formula	space group	system	method	remark	result
rock-salt SnAs	Fm-3m	-	r²SCAN	-	lowest antisite pair formation energy 1.09 eV
SmRh3Ge2	No. 74	-	r²SCAN	-	average volume per atom 16.9 Å³/atom
Ni2GeSi	No. 11	(011) surface plane, no spin	r²SCAN	-	surface energy γ 1.47 J/m²
Hf3ZrO	R3	-	r²SCAN	-	density 11.58 g/cc; energy relative to the most stable decomposition products 1 meV per atom; E_coh 6.72 eV per atom; D(E_F) 0.24 per eV per atom
eskolaite (chromia)	-	-	r2SCAN+U	-	total magnetic moment per atom 0.00 μB/atom
FeSc3O6	No. 148	-	r²SCAN	the magnetic order is undecided	largest site-resolved magnetic moment 3.96 μB; saturation magnetisation μ_0M_s 0.00 T; lowest energy among non-FM spin configurations, referenced to FM -6 meV per magnetic atom
CrAg20Au15	Pmm2	-	r²SCAN	-	E_f -0.05 eV per atom
Sc3TaO7	No. 20	-	r²SCAN	-	total magnetic moment per atom 0.00 μB/atom
PdSi29N40	P1	(001) surface	r²SCAN	may be polar	surface energy γ 2.28 J/m²
MgHgO2	No. 166	-	r²SCAN	-	E_f -1.70 eV per atom
Ag2MgSiSe4	No. 121	-	r²SCAN	-	incompressibility 54 GPa
CaPt3As	No. 129	-	r²SCAN	-	calculated E_g 0.00 eV
Hg7Cd4MoTe8S4	No. 1	-	r2SCAN+rVV10	-	incompressibility 45 GPa
Ag2HgSnSe3S	Cm	(010) surface	r²SCAN	on (010), next to Hg and Se	r2SCAN activation energy for dissociation of adsorbed H2 0.98 eV; E_a(H2(g) dissociative adsorption, r2SCAN) 0.927 eV; r²SCAN transition state energy for dissociative chemisorption of H2 0.93 eV
Ga2Al2SiO8	No. 12	-	r²SCAN	-	average volume per atom 9.9 Å³/atom
GaAl7C32N16H32Br24	C2	-	r2SCAN+D4	-	density 2.71 g/cc; energy relative to the most stable decomposition products 202 meV per atom
BaS	Pm-3m	Br on S's site	a hydrogen-like model (on r2SCAN+rVV10's band mass)	a hydrogen-like estimate	ionisation energy of the defect's deepest level with respect to the nearer band edge (HSE06) 0.01 eV; bromine donor binding energy below the conduction band edge with the HSE06 hybrid functional 0.01 eV
BaAgTe2	P4/nmm	-	r²SCAN	-	incompressibility 37 GPa
Sr2SeS	No. 166	-	a fit to the RPA's screening (on r2SCAN's bands)	-	screening wave vector 1.23 Å⁻¹
PbMn24Si7O32F16	Cm	-	r2SCAN+U	-	largest site-resolved magnetic moment 4.23 μB; saturation magnetisation μ_0M_s 0.00 T; lowest energy among non-FM spin configurations, referenced to FM -23 meV per magnetic atom
TiTc2	No. 139	(110) surface plane, sites: 2	RPA, on RPBE's structures	-	CO adsorption energy E_ads calculated within the random-phase approximation (RPA) -1.93 eV
AgCdInS3	Pna21	-	r²SCAN	-	E_f -0.65 eV per atom
Mg2GeSiN4	No. 7	-	derived from a search for surface states (r2SCAN)	may differ on a face or cut of like energy	surface band gap as a percentage of the bulk gap at the semi-local level 49 %
Ag2HfTeO6	No. 146	As_{Te} center	r2SCAN, against HSE06's band edges	-	acceptor energy level E_A measured from the top of the valence band 0.96 eV; deepest defect transition level, from the nearer of the VBM and CBM 0.96 eV